crystal & space group & case & theory & remark & result \\
\hline
β-gallium oxide & C2/m, no. 12 & C_i defect, in its lowest form at each charge & DD-r2SCAN & not checked against measurements & lowest eigenvalue of the elastic dipole tensor in charge state +2, with the Fermi level at the VBM (positive for lattice expansion) 3.6 eV; elastic dipole P_mid (intermediate eigenvalue, positive for outward expansion of the crystal), charge +2, EF = VBM 12.5 eV; largest elastic dipole eigenvalue at charge +2, Fermi energy at the valence-band maximum (positive if the lattice expands) 30.3 eV \\
molybdenite (molybdenum disulfide) & P6_3/mmc, no. 194 & Cr_Mo defect & DD-RSH-CAM & this method missed its lab check on levels & luminescence band width at room temperature for capture of a hole by the defect with charge -1 0.19 eV \\